When a Zn substitutional on Cu (Zn_{Cu}) in MgScCu2 in P4/mmm, tetragonal (1 in 16) is calculated with DFT (r2SCAN), the unit-cell parameter a is 3.198 Å, the c is 6.399 Å, the mean distance between the dopant and its 8 nearest neighbours is 2.809 Å and the change in cell volume per atom is 0.694 %.

When a Cr substitutional on Mo (Cr_{Mo}) in Mo3Te4 in R-3, rhombohedral (1 in 12) is calculated with MN12-SX, the theoretical maximum gap around the Fermi energy is 1.046 eV and the theoretical HOMO-LUMO gap is 0.121 eV. In the lab, undoped Mo3Te4 (hR15, R-3) shows a band gap of 0 eV (a metal, no gap).

We ran DFT (PBEsol) on a (010) slab of MgRuGa2 in P21/c, monoclinic (7.4 Å film) and found that its specific surface energy is 1.7 J/m^2.

When a (100) slab of LaAuAgGe2 in I-4m2, tetragonal (6.5 Å film) is calculated with hybrid DFT (HSE06) (remark: doubtful: it includes the strain energy of another functional's geometry), the specific surface energy is 1.2 J/m^2.

We ran DFT (PBEsol) on Hf4Zr3Ti in Pmn21, orthorhombic and found that its density of states within about 0.4 eV of the Fermi energy is 1.095 states/eV per atom.

When Ba2ZnTe2F2 in P-4m2 is calculated with DFT (r2SCAN), the unit-cell parameter a is 4.439 Å and the c is 9.532 Å.

We ran r2SCAN+rVV10 on a (010) slab of Sc2WBiO8 in Cmmm, orthorhombic (3.4 Å film) and found that its density of states within about 0.2 eV of the Fermi energy is 0.079 states/eV per atom.

When a (101) slab of Nb2MoGa2 in P4/mbm, tetragonal (10.9 Å film) is calculated with r2SCAN+SOC (remark: doubtful: it includes the strain energy of another functional's geometry), the specific surface energy is 2.5 J/m^2.

When a (010) slab of Y2ScGaN4 in C2/m, monoclinic (8.1 Å film) is calculated with r2SCAN+D3(BJ), the conduction band minimum below the vacuum level is 2.4 eV.

We ran AM05 on Sc2Mo2Cr7Co in Pm, monoclinic (far pair) and found that its density of states within about 0.4 eV of the Fermi energy is 1.080 states/eV per atom.

When a neutral missing vanadium atom (Va_{V}) (next to 4 Al and 10 V) in V3Al in Cmmm, orthorhombic (36-atom cell) is calculated with DFT (r2SCAN), the density of states within about 0.4 eV of the Fermi energy is 1.095 states/eV per atom.

We ran hybrid DFT (HSE06) on a (11-20) slab of Fe5Co in P-3m1, trigonal (7.9 Å film) and found that its density of states within about 0.2 eV of the Fermi energy is 0.377 states/eV per atom, its spin polarization P close to the Fermi level is -49.92 % and its maximum atom-resolved spin moment is 3.149 Bohr magnetons.

When neutral H at an interstitial site (H_{i}) in cubic perovskite KCuF3 (40-atom cell, from the pure elements) is calculated with DFT-LDA (remark: doubtful: it includes the strain energy of another functional's geometry), the energy of formation is 1.6 eV.

We ran DFT (PBEsol) on Ti2PdCu2Zn2 in R-3m and found that its density of states within about 0.2 eV of the Fermi energy is 0.467 states/eV per atom, its spin polarization P close to the Fermi level is 2.28 % and its maximum atom-resolved spin moment is 0.421 Bohr magnetons.

When the (101) surface of PtAl4Ge in P4/mmm (3.4 Å film) is calculated with HISS+SOC (remark: doubtful: it includes the strain energy of another functional's geometry), the specific surface energy is 1.1 J/m^2.

We ran r2SCAN+rVV10 on the (100) surface of BaCoO3 in Cmcm (11.4 Å film) and found that its conduction band minimum below the vacuum level is 4.4 eV.

We ran DFT (r2SCAN) on Ge substituting for Sb in MgPt7Sb2P2 in C2/m (1 in 8) and found that its density of states within about 0.4 eV of the Fermi energy is 0.373 states/eV per atom.

We ran DFT (r2SCAN) on Br substituting for Te (site 2 of 3) in Pb2SeTe in Pm (1 in 6) and found that its unit-cell parameter a is 6.402 Å, its lattice parameter b is 6.362 Å, its c is 10.05 Å, its mean distance between the dopant and its 6 nearest neighbours is 3.295 Å and its change in cell volume per atom is -1.202 %.

We ran r2SCAN+D3(BJ) on the neutral Se self-interstitial (Se_{i}) in ZrTi3C2Se2 in P3m1, trigonal (32-atom cell, from the pure elements) and found that its energy of formation is 6.4 eV.

When an In substitutional on Al (In_{Al}) in V2Rh9Al in P4/mmm, tetragonal (1 in 4) is calculated with DFT (r2SCAN), the density of states within about 0.4 eV of the Fermi energy is 0.763 states/eV per atom.

We ran DFT (r2SCAN) on Ga substituting for Si in V4SiSb2 in C2/c (1 in 4) and found that its substitution energy is 1.2 eV.

We ran HSE12 on a S substitutional on O (S_{O}) (site 1 of 3) in WPO5 in C2/c, monoclinic (1 in 20) (remark: doubtful: the average over energy may be far from the value at the Fermi level itself, and can even change the other way) and found that its density of states within about 0.4 eV of the Fermi energy is 0.113 states/eV per atom.

We ran PBEsol+U on an As substitutional on Zn (As_{Zn}) in zinc-blende ZnS (1 in 27) (remark: doubtful: the moment doesn't fit the electron count, so bands are partly filled on this k-mesh) and found that its theoretical maximum gap around the Fermi energy is 1.715 eV and its theoretical HOMO-LUMO gap is 0.000 eV. In the lab, ZnS (sphalerite, F-43m) shows a band gap of 3.8 eV (p-type).

When a (110) slab of TiSe in Pnma, orthorhombic (4.5 Å film) is calculated with DFT-LDA, the density of states within about 0.2 eV of the Fermi energy is 1.310 states/eV per atom.